crystal	symmetry	case	functional	remark	result
RuCo	R-3m	-	DFT (PBEsol)	not the ground state	density of states within about 0.2 eV of the Fermi energy 1.348 states/eV per atom; mean magnitude of the group velocity on the Fermi surface 4.145 10⁵ m/s; near-EF spin polarization -9.34 %; maximum local spin moment 0.962 μ_B; structural energy difference relative to the Cmmm form -231.3 meV per atom
orthorhombic tridymite (SiO2)	C222_1	+2.4% uniaxial strain parallel to [100]	DFT-LDA	-	strain energy 1.464 meV per atom; σ_uniaxial (tensile > 0) 1.478 GPa